Q: What does rev-vdW-DF2 give for MoO₂Cl₂ adsorbed on Mo(321) with a precoverage of 12.6 NH nm⁻² (simulation cell of 1.11 nm² in the surface plane) (remark: this method missed its lab check on clean surfaces; a bond is so stretched that an adsorbate may be little more than its pieces; it may split as it lands)?
A: The adsorption energy (negative if bound) is -3.47 eV.